{"compound": "PbGe2SiS5", "space_group": "Cm", "method": "PET-OMat-S (machine-learned potential)", "ΔH_f [eV per atom]": -0.28}